Task: estimate the r2SCAN result for the (101̄) surface of DyPt₃Si₂ (dysprosium platinum silicide) in No. 12.
Answer: surface energy per unit area 1.52 J/m²

Task: estimate the r2SCAN+rVV10 result for hexagonal ErInO₃.
Answer: mean atomic volume 13.6 Å^3/atom